amorphous SiO2 with 4.1 OH per nm², band of the Si-O stretch of OH bonded to Si (mixed with the motion of the slab's own bonds; the higher in wavenumber of 2 such; one mode per cell) at the reacting site before the step O-H* + SiHCl3 → O-SiHCl2* + HCl, 1.5 nm² cell by r2SCAN+rVV10 (remark: not checked against measurements; one small patch, and a learned potential made the glass) => infrared intensity (per cell, field normal to the surface) 59 km/mol
Si(001)-2×1 surface without adsorbates, band of the Si-H stretch of SiH3 bonded to Sn (one mode per cell) at the reacting site after the step SiH4(g) → SiH3* + H* (at the two atoms of one dimer (bare Si and bare Sn)), supercell cross-section 2.4 nm² by PBEsol (remark: not checked against measurements; the product may have lower forms) => infrared intensity (per cell, field normal to the surface) 17 km/mol